PdS (palladium(II) sulfide) [P-3m1], phosphorus dopant on a sulfur site, doped at 1 in 18, biaxially strained by +2% in the (0001) plane; PET-MAD-S 1.6 (machine-learned potential); substitution energy -0.4 eV
BiNiLa [P63/mmc], phosphorus dopant on a bismuth site, 1/12 substitution; r2SCAN+rVV10; substitution energy -1.5 eV
Al3B2As5 [Cm], P substituting for As (next to 2 Al and 2 B), 1 in 25; DFT (PBEsol) (remark: doubtful: the cell isn't fully relaxed); substitution energy -0.3 eV
AgSO4 (silver(II) sulfate) [I-4], selenium dopant on an oxygen site, 1/16 substitution; SevenNet-l3i5 (machine-learned potential); substitution energy 1.4 eV
NiO [R-3m], Hf substituting for Ni, 1 in 14; DFT (PBEsol) (remark: doubtful); substitution energy -4.8 eV
full-Heusler Fe2MnSi, lead dopant on a manganese site, 1/8 substitution; DFT (PBEsol); substitution energy 3.8 eV
Sb2Se2Te [R-3m], Pt substituting for Sb, 1 in 26; MACE-MPA-0+D3(BJ) (machine-learned potential); substitution energy 0.2 eV
Sr6NbO8 [I4/mmm], S substituting for O (6-fold site), 1 in 16; hybrid DFT (HSE06); substitution energy 2.8 eV
WTiCN [P3], vanadium dopant on a titanium site (site 3 of 3), 1/9 substitution; r2SCAN+rVV10; substitution energy 0.6 eV
ZnAg5Sb [P4/mmm], nickel dopant on a zinc site, 1/4 substitution; hybrid DFT (HSE06); substitution energy 1.2 eV
In2AgSc3 [P-3m1], gold dopant on a silver site, 1/6 substitution; MS-PBEl (remark: doubtful: it includes the strain energy of another functional's geometry); substitution energy -1.0 eV
Fe2Si (diiron silicide) [P-62m], cobalt dopant on an iron site (13-fold site), 1/18 substitution; DFT (r2SCAN); substitution energy 0.2 eV